{"compound": "AmOCl", "space_group": "P4/nmm", "system": "(101) surface, 6.8 Å thin film", "method": "HSE06", "remark": "doubtful", "electron affinity [eV]": 1.97}
{"compound": "As2O3", "system": "neutral missing O atom (VO) (site 1 of 3) in a sheet, 20 atoms per supercell", "method": "r2SCAN", "electron affinity [eV]": 2.39}